DFT results

Ti-doped Rh(111)/bcc Ta(110) coincidence interface, most favourable solute site, one atom per 0.75 nm² of interface, 6:5 surface-cell matching, twisted by 19.5°, Ta lattice strained -0.4% and -2.4% by r2SCAN (remark: an idealized interface, with no sites tried inside the Ta) -> shortest Ti-Rh distance from the solute 2.60 Å, Bader charge of the Ti solute 1.55 e, Hirshfeld magnetic moment of the Ti solute 0.00 μB, Voronoi volume of the Ti solute 13.6 Å³